{"formula": "Bi4Pt3Rh", "sg": "P2/m", "xc": "r2SCAN", "ε1 at 633 nm": -14, "ε2 at 633 nm": 19}
{"formula": "AlGe2Ni8", "sg": "C2/m", "xc": "r2SCAN", "ε1 at 633 nm": -7.2, "ε2 at 633 nm": 16}
{"formula": "Ag2Li2Sb2Sr", "sg": "R-3m", "xc": "r2SCAN", "ε1 at 633 nm": 16, "ε2 at 633 nm": 16}
{"formula": "Pd8Ge2As", "sg": "C2/m", "xc": "r2SCAN", "ε1 at 633 nm": -1.0, "ε2 at 633 nm": 19}